First-principles data

| formula | space group | theory | result |
|---|---|---|---|
| Au (gold) | Im3̄m, no. 229 | rev-vdW-DF2 | N(E) within ~0.2 eV of EF 0.288 states/eV per atom; stiffness matrix element C11 148.4 GPa; stiffness matrix element C12 159.0 GPa; stiffness matrix element C44 64.78 GPa |
| RuCo3GeSi3 | R3 | PET-OMat-S (machine-learned potential) | formation energy from the elements -0.5 eV atom⁻¹ |